First-principles data

[DFT-PBE] rhombohedral ordered Ga0.5Al0.5As0.5Sb0.5(11-20) surface [R3m], thickness t = 6.4 Å: EA = 4.74 eV